First-principles data

[ωB97M-V//ωB97X-D3(BJ)] reaction SeO₂F(g) + e⁻ → SeOF⁻(g) + O(g) (remark: not checked against measurements): thermochemical threshold energy at 0 K = 0.60 eV
[CCSD(T)//ωB97X-D3(BJ)] the gas-phase dissociative electron attachment e⁻ + WF2(NH2) → WF(NH2)⁻ + F (remark: not checked against measurements; a ground state's spin is unsure): thermochemical threshold energy at 0 K = 4.79 eV
[CCSD(T)//ωB97X-D3(BJ)] gas-phase DEA reaction e⁻ + CI → C⁻ + I (remark: not checked against measurements): thermochemical threshold energy at 0 K = 1.40 eV
[CCSD(T)//ωB97X-D3(BJ)] dissociative electron capture by Fe(PF₃) to form Fe + PF₃⁻ in the gas phase (remark: not checked against measurements; a ground state's spin is unsure): thermochemical threshold energy at 0 K = 0.29 eV
[r2SCAN-D4//ωB97X-D3(BJ)] gas-phase dissociative electron attachment e⁻ + WF5(NEtMe) → WF5 + NEtMe⁻ (remark: not checked against measurements): thermochemical threshold energy at 0 K = 2.75 eV
[B2GP-PLYP-D3(BJ)//ωB97X-D3(BJ)] reaction CoF₂(OH)(g) + e⁻ → CoF(OH)⁺(g) + F(g) + 2e⁻ (remark: not checked against measurements): thermochemical threshold energy at 0 K = 13.16 eV
[PBE0-D3(BJ)//ωB97X-D3(BJ)] reaction GeH₄(g) + e⁻ → GeH₃⁺(g) + H(g) + 2e⁻ (remark: not checked against measurements): thermochemical threshold energy at 0 K = 11.47 eV
[r2SCAN-D4//ωB97X-D3(BJ)] gas-phase dissociative electron attachment e⁻ + AsH2(OtBu) → AsH2 + OtBu⁻ (remark: not checked against measurements): thermochemical threshold energy at 0 K = 0.87 eV
[B2GP-PLYP-D3(BJ)//ωB97X-D3(BJ)] gas-phase dissociative electron attachment e⁻ + Si(NH2)(NMe2) → Si(NMe2)⁻ + NH2 (remark: not checked against measurements; a ground state's spin is unsure): thermochemical threshold energy at 0 K = 4.07 eV
[ωB97M-V//ωB97X-D3(BJ)] gas-phase ion-pair formation e⁻ + ZnMe(CH2SiMe3) → ZnMe⁻ + CH2SiMe3⁺ (rearranged) + e⁻ (remark: not checked against measurements): thermochemical threshold energy at 0 K = 8.74 eV
[B2GP-PLYP-D3(BJ)//ωB97X-D3(BJ)] dissociation of an isolated SiH₂(NCO) molecule into SiH(NCO) and H⁻ upon capture of a free electron (remark: not checked against measurements): thermochemical threshold energy at 0 K = 2.03 eV
[PBE0-D3(BJ)//ωB97X-D3(BJ)] Cl⁻ + WS⁺ ion-pair channel of gas-phase WSCl under electron impact (remark: not checked against measurements): thermochemical threshold energy at 0 K = 8.71 eV
[r2SCAN-D4//ωB97X-D3(BJ)] the gas-phase dissociative ionization e⁻ + HfCl3(OPh) → HfCl3 + OPh⁺ + 2 e⁻ (remark: not checked against measurements): thermochemical threshold energy at 0 K = 13.21 eV
[r2SCAN-D4//ωB97X-D3(BJ)] reaction MgF(OH)(g) + e⁻ → Mg(OH)⁺(g) + F(g) + 2e⁻ (remark: not checked against measurements): thermochemical threshold energy at 0 K = 13.39 eV
[ωB97M-V//ωB97X-D3(BJ)] reaction RuF₃Cl(g) + e⁻ → RuF₂Cl⁻(g) + F(g) (remark: not checked against measurements; a ground state's spin is unsure): thermochemical threshold energy at 0 K = -0.22 eV
[CCSD(T)//ωB97X-D3(BJ)] the gas-phase ion-pair formation e⁻ + VF → V⁺ + F⁻ + e⁻ (remark: not checked against measurements): thermochemical threshold energy at 0 K = 9.08 eV
[r2SCAN-D4//ωB97X-D3(BJ)] gas-phase EI fragmentation pathway GeCl(OH)₃ + e⁻ → [GeCl(OH)₂]⁺ + OH + 2e⁻ (remark: not checked against measurements): thermochemical threshold energy at 0 K = 12.23 eV
[ωB97M-V//ωB97X-D3(BJ)] gas-phase dissociative electron attachment e⁻ + Y(OMe)2 → Y(OMe) + OCH3⁻ (remark: not checked against measurements): thermochemical threshold energy at 0 K = 2.80 eV
[r2SCAN-D4//ωB97X-D3(BJ)] the gas-phase dissociative ionization e⁻ + Ir(EtCp)(C2H4) → Ir(EtCp) + C2H4⁺ + 2 e⁻ (remark: not checked against measurements): thermochemical threshold energy at 0 K = 13.21 eV
[PBE0-D3(BJ)//ωB97X-D3(BJ)] gas-phase dissociative electron attachment e⁻ + MgH(NEtMe) → Mg(NEtMe)⁻ + H (remark: not checked against measurements): thermochemical threshold energy at 0 K = 1.73 eV
[r2SCAN-D4//ωB97X-D3(BJ)] process SiH₃OO(g) + e⁻ → SiH₃O(g) + O⁺(g) + 2e⁻, parent molecule: silylperoxyl radical (remark: not checked against measurements): thermochemical threshold energy at 0 K = 16.39 eV
[ωB97M-V//ωB97X-D3(BJ)] the gas-phase dissociative ionization e⁻ + Al(allyl)2 → Al(allyl) + allyl⁺ + 2 e⁻ (remark: not checked against measurements): thermochemical threshold energy at 0 K = 9.05 eV
[PBE0-D3(BJ)//ωB97X-D3(BJ)] the gas-phase ion-pair formation e⁻ + SbH2(OEt) → SbH(OEt)⁺ + H⁻ + e⁻ (remark: not checked against measurements): thermochemical threshold energy at 0 K = 9.70 eV
[r2SCAN-D4//ωB97X-D3(BJ)] the gas-phase dissociative ionization e⁻ + NbCl5(NH3) → NbCl4(NH3) + Cl⁺ + 2 e⁻ (remark: not checked against measurements): thermochemical threshold energy at 0 K = 16.24 eV